Task: estimate the DFT (r2SCAN) result for the a-ZrO2/Os3Ti interface (remark: a learned potential made the glass; this method failed a lab check: effective work function on HfO₂).
Answer: effective work function 4.25 eV

Q: What does DFT (r2SCAN) give for zirconium niobium aluminum carbide (ZrNb4Al2C3) (space group R-3m)?
A: The average volume per atom is 14.3 Å³/atom.

Q: What does DFT (r2SCAN) give for ZnS (001) with a Nb overlayer?
A: The interfacial energy per unit area (γ_int) is -0.588 J m⁻².

Q: What does r2SCAN+rVV10 give for Fm-3m CaF2(110) on P-43m Cu3NbS4(110)?
A: The shortest distance across the interface is 1.96 Å.

Task: estimate the DFT (r2SCAN) result for BeTe (001) with a WSi2 overlayer.
Answer: interfacial energy per unit area (γ_int) 2.45 J m⁻²

Q: What does DFT (r2SCAN) give for Ta8Ni7B6 (space group P-6)?
A: The in-plane strain for the best match to the GaN(0001) substrate without symmetry breaking is 1.3 %, the area of the smallest interface cell matching the GaN(0001) substrate to within 2% is 35 Å², the lattice mismatch strain with GaN(0001) for the best simple match that retains symmetry is 1.3 % and the strain ε at the optimal simple lattice match with GaN(0001) is 1.3 %.

Task: estimate the r2SCAN+rVV10 result for 4H SiC (11-20) deposited on Si2N2O (100), fit 2.
Answer: shortest distance across the interface 1.62 Å

Q: What does r2SCAN+rVV10 with HSE06 band edges give for SrHfO3 (010) on a LaCuO2 (01-12) substrate?
A: The valence-band offset (film minus the substrate) is -0.483 eV and the conduction-band offset (film minus the substrate) is 1.44 eV.